Formula, Symmetry, System, Functional, Remark, Result
TaNb2N3, #155, -, r2SCAN, -, calculated E_g 0.00 eV
Pb3CdSn2Te4Se2, #65, -, r2SCAN, doubtful: it includes the strain energy of another functional's geometry, formation energy -0.43 eV atom⁻¹
SrBe3O4, #190, "neutral O vacancy defect (VO) (3-fold site), 48-site supercell", HSE06@PBE, -, calculated maximum gap around the Fermi energy 2.774 eV; calculated gap between the highest occupied and lowest unoccupied levels 2.723 eV
W2C, P-31m, "neutral C vacancy (site 1 of 2), 27-atom cell", PBEsol, -, electronic density of states near the Fermi level (within about 0.4 eV) 0.490 states/eV per atom
PtCuAl4, R-3m, "(11-20) surface, 4.1 Å film", PBEsol, -, electronic density of states near the Fermi level (within about 0.2 eV) 0.627 states/eV per atom
ordered Ge0.5Si0.5O2, #18, -, HSE06, -, calculated minimum direct band gap 4.782 eV
Si2GeN4(010) slab, #11, 7.4 Å thick film, LDA, -, EA 5.10 eV
Ti4Ta2NbMoC8, Pm, -, PBEsol, -, volume per atom 10.4 Å³/atom